Simulation summary

Compound; Space group; Case; Method; Remark; Result
Ag₃TaSSe₃; R3m; -; DFT-r2SCAN; -; average volume per atom 29.6 Å³ per atom
K₂MgH₄; I4/mmm; -; HSE12s; -; calculated min. direct gap 4.926 eV
Mo₂VReTe₈; Imm2; -; r2SCAN+rVV10; -; "a 3.534 angstrom; lattice constant b 28.28 angstrom; lattice constant c 6.136 angstrom; theoretical density 7.851 g/cm³; mean distance to the closest neighbouring atom 2.701 angstrom; average distance between Mo and its 6 nearest neighbours 2.723 angstrom"
Nb4Mo3Rh; Pmmm; W substituting for Nb (next to 4 Mo and 4 Rh), 1 in 16; rev-vdW-DF2; -; near-Fermi-level density of states (DOS, window half-width ≈ 0.4 eV) 0.705 states/eV per atom
Y₃Mn₂Ni₇; C2/m; Re at the Mn position, 1 in 6; DFT (LDA); -; "near-Fermi-level density of states (DOS, window half-width ≈ 0.4 eV) 0.948 states/eV per atom; spin polarization P close to the Fermi level -9.50 %; net spin magnetisation per cell 14.64 μB; maximum site-projected spin moment 2.698 μB"
monoclinic wolframite-type CuWO₄; P2/c; (010) slab, 16.6 Å film; DFT-HSE06; not the ground state; EA 6.34 eV
Li₃TaO₄; C2/m; neutral vacancy on the Ta sublattice, 48-atom cell, from the pure elements; DFT-HSE06; doubtful: it includes the strain energy of another functional's geometry; formation energy E_f 18.57 eV
KIBr₆; C2/m; neutral Br-on-I antisite defect, 40-atom cell, from the pure elements; DFT-HSE06; -; formation energy E_f 0.39 eV
BaSrNiMoO₆; F4̄3m; -; DFT (LDA); doubtful: it includes the strain energy of another functional's geometry; formation energy -2.53 eV per atom
Ni2CuAl5; R3m; -; EAM (force field); doubtful: it relaxed to a cell whose proportions differ from the given one's by over 8%; bulk modulus K 83 GPa
YbPt3; Pm-3m; -; DFT-HSE06; -; calculated VBM–CBM gap 0.00 eV
Mg14SiSb; P-6m2; neutral O interstitial, 32-atom cell, from the pure elements; DFT-PBEsol; -; formation energy E_f -4.54 eV